Calculated properties

adsorbed H2 + adsorbed F → adsorbed HF + adsorbed H over Ir(211) | RPBE//rev-vdW-DF2 (remark: the program warned about an electronic state; the path may rise further; only an estimate, as no saddle converged) | reaction barrier referenced to the separately adsorbed reactants: 0.10 eV
the reaction Mo(acac)3* + O* → Mo(CH3C(O)CC(CH3)O)(acac)2* + OH* on Mo(110), acac: acetylacetonate | rev-vdW-DF2 (remark: this method missed its lab check; the barrier may be too low, as DFT didn't follow the whole path) | reaction barrier referenced to the separately adsorbed reactants: 1.73 eV